formula & symmetry & case & theory & calculated band gap Eg [eV] & measured \\
\hline
AlInO₃ & P6₃/mmc & at 3 GPa & DFT-PBEsol & 2.4 & - \\
HgPb₄SnTe₆ & P3̄m1 & - & PBE0 & 1.0 & - \\
cotunnite HfO₂ & - & biaxially strained by -1.5% in the (100) plane & HSE06@PBE & 5.0 & unstrained HfO2 (amorphous): band gap = 5.7 eV (electron energy loss spectroscopy) \\
AlN₂Nb & P3̄m1 & +2.4% biaxial (0001) strain at constant perpendicular cell length & DFT (LDA) & 0.0 & - \\
InSbSeTe2 & Cm & - & PW91 & 0.0 & - \\
CuSbSr & P6₃/mmc & uniaxial [0001] strain of +1% & DFT-PBE & 0.0 & - \\
BiCl₆K₂Rb & Fm3̄m & at 4.5 GPa & DFT (LDA) & 3.1 & - \\
BrCu & - & two-dimensional structure & DFT-HSE06 & 3.2 & - \\